DFT results

RPBE gives Co(0001) with Ru in a quarter of its top layer (remark: the added element's arrangement is assumed) a d-band centre of top-layer Co with respect to EF of -1.37 eV and a d-band centre of top-layer Ru with respect to EF of -1.28 eV.